Simulation summary

1. Mg2Zn5O7 in Imm2, Imm2 order with 43% unlike pairs: SOGGA (remark: doubtful: it includes the strain energy of another functional's geometry) energy measured from that of the Imm2 ordering with an unlike-pair fraction of 29% -2.561 meV per atom